Simulation summary

We ran r2SCAN+SOC on Hf8Si in No. 139 and found that its N(E) within ~0.2 eV of E_F is 0.906 states/eV per atom. When a (100)-oriented surface of CaRhBi in No. 62 (7.3 Å film) is calculated with r2SCAN+SOC, the N(E) within ~0.2 eV of E_F is 0.479 states/eV per atom. We ran DFT-PBEsol on TiCoGe2 in P4/nmm and found that its N(E) within ~0.2 eV of E_F is 0.607 states/eV per atom, its shear modulus (VRH average) is 86.28 GPa, its modulus of elasticity (Hill average) is 215.1 GPa, its elastic stiffness constant C11 is 238.4 GPa, its elastic stiffness constant C12 is 114.2 GPa and its elastic stiffness constant C13 is 87.96 GPa. When a (110)-oriented surface of Ta8Ru in No. 139 (13.8 Å film) is calculated with DFT-PBEsol, the N(E) within ~0.2 eV of E_F is 1.028 states/eV per atom. We ran r2SCAN+SOC on a (100)-oriented surface of V5Ga3 in No. 119 (7.3 Å film) and found that its N(E) within ~0.2 eV of E_F is 0.806 states/eV per atom. When a (110)-oriented surface of RuPtNi2Al2 in No. 99 (5.9 Å film) is calculated with DFT-HSE06, the N(E) within ~0.2 eV of E_F is 0.641 states/eV per atom. We ran DFT-PBEsol on a (100)-oriented surface of ScAlGe in No. 129 (11.6 Å film) and found that its N(E) within ~0.2 eV of E_F is 0.578 states/eV per atom. We ran DFT (LDA) on a (110)-oriented surface of B2 TiRu (12.9 Å film) and found that its N(E) within ~0.2 eV of E_F is 0.633 states/eV per atom. We ran DFT-HSE06 on a (100)-oriented surface of Fe4Co3Pd in No. 139 (3.8 Å film) and found that its N(E) within ~0.2 eV of E_F is 0.164 states/eV per atom, its degree of spin polarisation around E_F is 30.85 % and its largest single-site spin moment (m_max) is 3.368 μ_B. When a (001)-oriented surface of FePdSb4 in No. 14 (6.4 Å film) is calculated with DFT-PBEsol, the N(E) within ~0.2 eV of E_F is 0.629 states/eV per atom, the degree of spin polarisation around E_F is -16.62 % and the largest single-site spin moment (m_max) is 1.194 μ_B. When a (001)-oriented surface of Ag2Zn8Ga in No. 12 (12.7 Å film) is calculated with DFT-HSE06, the N(E) within ~0.2 eV of E_F is 0.232 states/eV per atom. When the (10-10) surface of Hf3Co2Zn3 in P-62m (5.8 Å film) is calculated with DFT-HSE06, the N(E) within ~0.2 eV of E_F is 0.512 states/eV per atom. We ran DFT-PBEsol on Pt4Zn3Ga in No. 139 and found that its N(E) within ~0.2 eV of E_F is 0.207 states/eV per atom, its shear modulus (VRH average) is 75.19 GPa, its modulus of elasticity (Hill average) is 200.9 GPa, its elastic stiffness constant C11 is 287.0 GPa, its elastic stiffness constant C12 is 173.0 GPa and its elastic stiffness constant C13 is 164.5 GPa. When a (001)-oriented surface of RhGe in No. 62 (6.5 Å film) is calculated with DFT-PBEsol, the N(E) within ~0.2 eV of E_F is 0.522 states/eV per atom. We ran rev-vdW-DF2 on a (110)-oriented surface of L21 ScAu2Al (11.5 Å film) and found that its N(E) within ~0.2 eV of E_F is 0.519 states/eV per atom. When a (101)-oriented surface of TaNb4Ga3 in No. 140 (9.1 Å film) is calculated with DFT-PBEsol (remark: doubtful: the average over energy may be far from the value at the Fermi level itself, and can even change the other way), the N(E) within ~0.2 eV of E_F is 0.877 states/eV per atom. When a (100)-oriented surface of Ta8Nb5 in No. 2 (15.7 Å film) is calculated with HSE03, the N(E) within ~0.2 eV of E_F is 1.070 states/eV per atom. We ran TASK on a (10-10)-oriented surface of Hf3Pd2In3 in No. 189 (6.4 Å film) and found that its N(E) within ~0.2 eV of E_F is 0.669 states/eV per atom. When a (001)-oriented surface of Ti2AlO5 in No. 63 (9.7 Å film) is calculated with optPBE-vdW, the N(E) within ~0.2 eV of E_F is 0.506 states/eV per atom. When Mg2AuAg in No. 225 is calculated with WC, the N(E) within ~0.2 eV of E_F is 0.272 states/eV per atom and the Fermi-surface average of v_F is 12.69 10⁵ m/s. When a (001) film of MgZnO2 (about 12 Å thick ({110} on the underlying cubic axes), with Cu for the outermost Zn) is calculated with DFT (LDA) (remark: doubtful: the run may have ended in a false, metastable or unconverged electronic or spin state), the N(E) within ~0.2 eV of E_F is 0.491 states/eV per atom and the largest single-site spin moment (m_max) is 0.000 μ_B. We ran r2SCAN+D3(BJ)-ATM+SOC on a (101)-oriented surface of Sr4SnP in No. 123 (8.7 Å film) and found that its N(E) within ~0.2 eV of E_F is 0.477 states/eV per atom. When a (11-20)-oriented surface of Co2NiAl4 in No. 160 (4.1 Å film) is calculated with DFT-PBEsol, the N(E) within ~0.2 eV of E_F is 0.911 states/eV per atom and the largest single-site spin moment (m_max) is 1.308 μ_B. When a (110)-oriented surface of HfVAu4 in No. 123 (9.8 Å film) is calculated with DFT-HSE06, the N(E) within ~0.2 eV of E_F is 0.374 states/eV per atom, the degree of spin polarisation around E_F is -5.56 % and the largest single-site spin moment (m_max) is 2.468 μ_B.